{"formula": "C6H8Cl2N2Ni", "sg": "P2/c", "case": "at 6 GPa", "xc": "B3LYP", "calculated band gap [eV]": 3.56}
{"formula": "C31H19N3", "sg": "Cc, monoclinic", "case": "at p = 3 GPa", "xc": "HSE06+D3(BJ)", "calculated band gap [eV]": 2.89}
{"formula": "CaTiSeO6", "sg": "P312, trigonal", "xc": "DFT-PBEsol", "calculated band gap [eV]": 1.92}
{"formula": "MgZn2InGaO6", "sg": "Pm, monoclinic", "case": "biaxially strained by +1.5% in the (001) plane", "xc": "DFT-r2SCAN", "calculated band gap [eV]": 1.33}